Computed values

a collision-limit estimate on CCSD(T)//PBE0-D3(BJ) run on the gas-phase reaction B(OH)2 → B(OH) + OH (remark: not checked against measurements) finished: log10 of an upper bound on the high-pressure rate constant in s⁻¹ (200 °C) = -26.4, log10 of an upper bound on the high-pressure rate constant in s⁻¹ (300 °C) = -18.7, log10 of an upper bound on the high-pressure rate constant in s⁻¹ (400 °C) = -13.3